Simulation summary

r²SCAN+SOC gives YCuP [#109] an enthalpy of formation of -1.16 eV/atom. OFR2 gives SnGe2Si4C3 [#8] (remark: doubtful: it includes the strain energy of another functional's geometry) an enthalpy of formation of 0.27 eV/atom.